First-principles data

[DFT-LDA] Pb3 Y1 (Pm-3m) (remark: doubtful): density of states within about 0.2 eV of the Fermi energy = 0.543 states/eV per atom, average vF = 5.998 10⁵ m/s
[PET-OMAD-S (machine-learned potential)] As1 P1 Pt10 Tl2 (Pmmm) (remark: without LO-TO splitting): highest Γ-point phonon frequency = 319 cm^-1
[DFT (PBE)] Sr2LaTaO6 (P4/mmm): atomic volume = 16.5 Å³ per atom
[r2SCAN meta-GGA] LuCoO3 perovskite: max. atomic spin moment ms = 0.000 μ_B
[PET-OMat-S (machine-learned potential)] In2Ga2P3Sb (Amm2): modulus of rigidity (Hill average) = 30.04 GPa, Hill-averaged Young's modulus = 76.39 GPa, Hill-averaged Poisson ratio = 0.271, Vickers hardness (empirical model) = 4.536 GPa, polycrystalline longitudinal elastic wave velocity vl = 4.517 km s⁻¹, S-wave velocity of the polycrystalline material = 2.530 km s⁻¹
[MACE-MPA-0 (machine-learned potential)] Ge2 S5 Sb2 (Cm), -2% isotropic strain within the (001) plane: energy relative to the unstrained structure = 3.921 meV atom⁻¹, average in-plane stress (tensile positive) = -1.234 GPa
[MACE-MPA-0+D3(BJ) (machine-learned potential)] Ge1 Mg2 O6 Si1 (R3), +1.5% isotropic strain within the (0001) plane: atomic volume = 9.6 Å³ per atom
[DFT (PBEsol)] S3 Se1 Sn1 Ta1, nanosheet, in-plane εxx = εyy = -1%: work function = 5.32 eV
[DFT (PBE)] Be1 La1 O1 Sb1 (P4/nmm) (remark: doubtful: the cell is unstable against strain in DFT): elastic stiffness coefficient c11 = 149.8 GPa, elastic stiffness coefficient c12 = 32.81 GPa, elastic stiffness coefficient c13 = 39.85 GPa, elastic stiffness coefficient c33 = 82.96 GPa, elastic stiffness coefficient c44 = -26.72 GPa
[DFT (PBEsol)] orthorhombic PtSi (Pnma), at 3 GPa: computed band-gap energy = 0.00 eV; vs measured: PtSi (B31, Pnma) at ambient pressure: band gap 0 eV (a metal, no gap)
[DFT (PBE)] NbTaAl4 (Imma): atomic volume = 16.3 Å³ per atom
[DFT-LDA] FePdOSe (Pm): mean distance d_avg of the 3 nearest atoms from the Fe site = 1.938 Å